{"formula": "Ti5Pt5Ge2Si3", "sg": "Imm2", "case": "neutral Ti vacancy (site 1 of 3), 30-atom cell, from the pure elements", "xc": "MACE-MPA-0 (machine-learned potential)", "energy of formation [eV]": 3.06}
{"formula": "LaPtGaN", "sg": "P4/nmm", "case": "neutral Pt vacancy, 32-atom cell, from the pure elements", "xc": "PBEsol", "energy of formation [eV]": 2.22}